Simulation summary

At the AM05 level, Cs2PdSe8 (space group I4_1/acd, no. 142) shows a volume of 35.0 Å³ per atom. According to r2SCAN+rVV10, EuCd2P2 (space group P-3m1, no. 164) has a volume of 22.8 Å³ per atom.